Computed values

formula; space group; system; method; result; expt.
rock-salt cerium nitride; -; -; DFT (PBE); ΔHf -1.46 eV/atom; formation enthalpy = -326 kJ/mol, or -1.69 eV/atom (rock salt)
monoclinic NaGe2N3; #9; H interstitial defect; the study of a defect (r2SCAN, against HSE06's band edges); formation energy of the defect with the Fermi level at mid-gap, under growth conditions that favour it 0.37 eV; -
hexagonal YbCuBi; #186; -; r2SCAN+rVV10; net spin moment 0.00 μ_B/atom; -
tetragonal GaZrS; #129; -; r2SCAN+rVV10; ΔHf -1.27 eV/atom; -
trigonal ScZr2Te6(0001) slab; #162; -; DFT (PBE); WF 5.37 eV; -
tetragonal Hf3GeO8; #121; -; DFT (r2SCAN); "density ρ 9.43 g/cm^3; decomposition energy ΔEd (compound minus competing phases) 12 meV/atom; cohesive energy (E_coh) 7.11 eV/atom"; -
B2 IrGa; -; -; DFT (r2SCAN); "density ρ 15.69 g/cm^3; decomposition energy ΔEd (compound minus competing phases) 11 meV/atom; cohesive energy (E_coh) 5.41 eV/atom; D(EF) 0.26 per eV per atom"; -
MgCu4Al8; I4/mmm; -; DFT (r2SCAN); atomic volume 14.8 Å³ per atom; -
Te5O12F6; P-3; (0001) surface; r2SCAN+rVV10; "VBM depth below vacuum (semi-local functional) 9.93 eV; electron affinity χ from a semilocal functional 7.36 eV"; -
monoclinic iridium trifluoride; #12; -; r2SCAN+rVV10; "density ρ 7.78 g/cm^3; decomposition energy ΔEd (compound minus competing phases) 102 meV/atom; cohesive energy (E_coh) 4.01 eV/atom"; -
triclinic TaS2I2; #2; -; HSE06+D3; net spin moment 0.00 μ_B/atom; -
tetragonal Rh2RuTeS; #99; -; DFT (r2SCAN); "density ρ 9.12 g/cm^3; decomposition energy ΔEd (compound minus competing phases) 174 meV/atom; cohesive energy (E_coh) 4.70 eV/atom; D(EF) 0.31 per eV per atom"; -
cubic PrFe4P12(100) slab; #204; treated as non-magnetic; DFT (r2SCAN); surface energy γ 1.41 J/m²; -
trigonal TlGeS; #164; -; hybrid DFT (HSE06); computed energy band gap 0.66 eV; -
trigonal Co4Zn3Ge3; #164; -; DFT (r2SCAN); "highest magnetic moment on any atom 0.96 Bohr magnetons; magnetisation μ0M 0.23 T; spin polarization ratio at the Fermi energy (absolute value) 35 %; energy gain of the FM state over the most stable alternative spin configuration 6 meV per magnetic atom"; -
C-doped GaAs–40% AlAs (doping level 10^18.2 cm⁻³) annealed at 400 °C after growth at 500 °C in 10^−1 bar of hydrogen at anion share 0.2; -; -; r2SCAN; "log₁₀ of the valence-band hole concentration in cm⁻³ 18.07; acceptor depth 0.0357 eV; common logarithm of the compensating charge per cubic centimetre 15.26; chemical-potential supersaturation 1.12 eV"; -
tetragonal YPdSi3; #107; -; DFT (r2SCAN); ΔHf -0.61 eV/atom; -
scheelite-type HfSiO4; I41/a; (001) surface; r2SCAN+rVV10; ionization potential 7.80 eV; -
cubic Rb2SeF6; #225; -; r2SCAN+rVV10; net spin moment 0.00 μ_B/atom; -
rhombohedral NaLiF2; #166; -; DFT (r2SCAN); "modulus of elasticity in shear 36 GPa; elastic modulus 92 GPa"; -
K2PtF6; Fm-3m; -; GW (G0W0@r2SCAN); computed energy band gap 7.21 eV; -
Ca2BiI; R-3m; -; an optimally tuned hybrid (PBE-based, with a spin-orbit correction); computed lowest direct band gap minus fundamental band gap from the optimally tuned hybrid 0.09 eV; -
orthorhombic Ac2Pt; #62; -; DFT (r2SCAN); atomic volume 32.9 Å³ per atom; -
tetragonal cadmium thiogallate; #121; -; hybrid DFT (HSE06); computed energy band gap 2.87 eV; CdGa2S4 (I-4): band gap = 3.44 eV (single crystal, photoelectric measurements)